First-principles data

r2SCAN with spin–orbit coupling predicts that AgBiSSe [P63mc] (remark: The undoped crystal's own electrons and holes change the coefficient by 10 μV/K or more up to 10¹⁹ per cm³ at 600 K and up to 10²⁰ at 900 K, and the second set's often at heavier doping and lower temperature too. Those values, of which some even have their sign reversed, hang on the gap, and on giving electrons and holes the same relaxation time. r2SCAN usually makes a gap too narrow. HSE06 gives these bands a gap of 0.85 eV) has an undoped Seebeck coefficient at 600 K of -336 μV K⁻¹ and an undoped Seebeck coefficient at 900 K of -209 μV K⁻¹.

r2SCAN predicts that Ag2MgS4Sn [I-4] has a heat capacity per unit mass at 300 K of 0.377 kJ/(kg K).